DFT results

- B2 AgSc: PBEsol (remark: without LO-TO splitting) ω_max(Γ) 168 cm^-1
- AgLi3Cl4 (#221): optB88-vdW hole eff. mass (directional harmonic avg.) 0.603 m0, mixing energy relative to AgCl and LiCl in the Fm-3m structure 42.64 meV atom⁻¹
- α-ThSi2-type lanthanum disilicide, at the lattice parameters of SrSi2: PBEsol average nearest-neighbour interatomic distance 2.617 Å, average of the 12 shortest interatomic distances from the La site 3.261 Å
- GaBNP (P3m1), -1.5% biaxial strain in the (0001) plane: PBEsol K0 185 GPa